| Crystal | Space group | System | Method | Substitution energy [eV] |
|---|---|---|---|---|
| Li3Pb | Fm-3m | In substituting for Pb, 1 in 8 | PET-OMAD-S (machine-learned potential) | 0.28 |